{"formula": "low-density amorphous structure of InGaZnO4 at 5.24 grams per cubic centimetre", "case": "O atom (bonded to 3 In and 1 Zn; 2.71 Å from the defect) at an O vacancy (charge 0; the missing O was bonded to 2 In and 2 Zn; nearest metals In at 1.8 Å, In at 2.2 Å, Zn at 2.5 Å and Zn at 2.6 Å)", "xc": "r²SCAN", "remark": "such values missed their lab check; a learned potential made the glass", "¹⁷O quadrupole coupling C_Q (eQV_zz/h) [MHz]": -1.73, "quadrupole asymmetry parameter η": 0.15}